Formula & System & Functional & Remark & Result \\
\hline
SiOC(CH₃)(CHC(CH₃)(O))(a) fragmentation to acac(a) + Si(a) on (211)-oriented iridium & acac: acetylacetonate & optB88-vdW//rev-vdW-DF2 & not checked against measurements & reaction energy for separately adsorbed reactants and products 0.21 eV \\
hydrogen-free silicon oxycarbide glass with 9 atomic percent carbon (simulated as Si₄₂C₁₀O₆₄) & reaction Si-C + HF → Si-F + H-C of one molecule with one Si-C bond, Si–C 1.89 Å, one bond taken as typical, target Si linked to 2 O and 2 C, outgoing C linked to 4 Si at 82°/112°/120° to the bond & PBE0-D3(BJ) on r²SCAN+rVV10 geometries & the same calculation in r2SCAN+rVV10 missed its lab check on reaction energies; the glass is a bond-switching model & reaction energy relative to the gas-phase molecule and the pristine glass (negative = exothermic) -0.21 eV \\
conversion of adsorbed CH₃C and adsorbed oxygen into adsorbed CH₂C and adsorbed OH on Mo(111) & - & optB88-vdW//rev-vdW-DF2 & not checked against measurements & reaction energy for separately adsorbed reactants and products 0.31 eV \\
non-crystalline SiO₂ with 4.1 surface OH groups per square nanometer & reaction O-H* + Hf(NEtMe)4 → O-Hf(NEtMe)3* + HNEtMe (Hf(NEtMe)4 = tetrakis(ethylmethylamido)hafnium) at a full inhibitor layer of acetic acid (bound by AcOH + OH* → C2H3O2* + H2O; 3.4 per nm²), less one molecule per cell,, supercell area of 1.45 nm² & ωB97M-V//r²SCAN+rVV10 & not checked against measurements; one patch of a glass that a learned potential made; the slab has a lower form & ΔE_rxn (separated reactants → adsorbed products) -2.41 eV \\
the reaction CH2C(CH2)O* → CH2C(CH)O* + H* on Ru(10-15) & - & RPBE//rev-vdW-DF2 & not checked against measurements & reaction energy for separately adsorbed reactants and products 0.07 eV \\
the reaction Rh(hfac)(CO)* → Rh(hfac)* + CO* on Rh(111) & hfac: hexafluoroacetylacetonate & optB88-vdW//rev-vdW-DF2 & this method puts whole depositions too far uphill & reaction energy for separately adsorbed reactants and products 0.31 eV \\
reaction H2* → 2 H* on Al-terminated θ-CuAl2(001) & - & optB88-vdW//rev-vdW-DF2 & not checked against measurements & reaction energy for separately adsorbed reactants and products -0.22 eV \\
aminated monoclinic HfO2(001), with 3.8 bridging NH2 and 3.8 bridging OH per nm² & reaction N-H* + HfCl4 → N-HfCl3* + HCl (first ligand exchange), surface supercell of 1.06 nm² & RPBE//r²SCAN+rVV10 & not checked against measurements; other bonds change too & E_rxn (separated products vs. separated reactants) 1.25 eV; energy of the adsorbed products relative to the separated reactants, before desorption 1.45 eV; energy required to desorb the gaseous product -0.20 eV \\
conversion of adsorbed WOF₄ and adsorbed silicon into adsorbed WOF₃ and adsorbed SiF on W(110) & - & optB88-vdW//rev-vdW-DF2 & this method puts whole depositions too far uphill & reaction energy for separately adsorbed reactants and products -1.06 eV \\
Cu (111), bare & reaction C2H3O2* + NH3 → AcOH + NH2* at a full inhibitor layer of acetic acid (bound by AcOH → C2H3O2* + ½ H2; 6.7 per nm²), supercell area of 1.48 nm² & optB88-vdW//r²SCAN+rVV10 & r2SCAN+rVV10 missed its lab check on layers' densities and losses & reaction energy between isolated reactants and isolated products, surface annealed 0.73 eV \\
the reaction CHNH* → HCN* + H* on Al-terminated RuAl(100) & - & optB88-vdW//rev-vdW-DF2 & not checked against measurements & reaction energy for separately adsorbed reactants and products 0.35 eV \\
Cl-Si(100) surface (2×1, 1 Cl on each dimer atom) & etch step (*Si)2(*SiCl)SiCl → the surface without it + SiCl2(g) (SiCl2 leaving, with its neighbour's Cl; biaxially strained by -2%), in-plane cell area of 1.14 nm² & rev-vdW-DF2//r²SCAN+rVV10 & r2SCAN+rVV10 missed its lab check on desorption; for the first to leave a perfect terrace & energy of reaction to form the isolated products 4.48 eV \\
the reaction MoO2Cl2* → MoO2Cl* + Cl* on Si-terminated tetragonal MoSi2(112) & - & RPBE//rev-vdW-DF2 & this method puts whole depositions too far uphill; the surface itself rearranges & reaction energy for separately adsorbed reactants and products -1.35 eV \\
β-Si₃N₄(0001) with a mixed termination of 6.0 NH₂ nm⁻² and 6.0 NH nm⁻² & etch step (*N)2ZrF2 + HF(g) + H2O(g) → (*N)ZrF3 + *NH + H2O(g) (HF breaking the Zr-N back bond, with H2O as the proton's relay; once the site has reacted with 1 HF; Zr in place of the reacting Si atom; the site also has a dative bond to *NH; the site also has a dative bond to *NH2), in-plane cell area of 1.50 nm² & rev-vdW-DF2//r²SCAN+rVV10 & not checked against measurements; other bonds change too & net energy change from separated reactants to separated products at the best site located -1.32 eV \\
breakdown of Co(CO)(NO) already adsorbed on cobalt (0001) into Co(CO)* and NO* & - & rev-vdW-DF2 & this method puts whole depositions too far uphill; a ligand is bound by another atom than usual & reaction energy for separately adsorbed reactants and products 0.23 eV \\
reaction Ti(CH3CH(CH3)O)(NH)* → Ti(CH3CH(CH3)O)* + NH* on N/Ti-terminated TiN(100) & - & r²SCAN+rVV10//rev-vdW-DF2 & this method puts whole depositions too far uphill & reaction energy for separately adsorbed reactants and products 2.37 eV \\